Computed values

At the rev-vdW-DF2 level, Ru(cyclo[CCHCHCHCH])(C₂H₅)(CO)₂ on Ru(101̄1) (remark: this method missed its lab check; a ligand is bound by another atom than usual; a pose with a barely broken bond is lower; some starts fell apart, so it may be short-lived) shows an E_form using solid Ru and CH₄, H₂O and H₂ gases as references of 7.10 eV.